Calculated properties

HSE06-D3(BJ)//r²SCAN+rVV10 with a ωB97M-V cluster correction gives the etch step (*O)3Si(NH2) + HF(g) → (*O)2SiF(NH2) + *OH (HF breaking the Si-O back bond, with a neighbouring group of the surface as the proton's relay) on α-cristobalite SiO₂(101) at 4.9 NH₂/nm² (computational cell spanning 1.63 nm² in the surface plane) (remark: r2SCAN+rVV10 missed its lab check on barriers; the surface is metastable, as it has a lower form) an activation barrier (from the adsorbed state) of 1.41 eV, a transition-state energy (relative to the separated reactants) of 0.71 eV and a reverse barrier of 0.94 eV.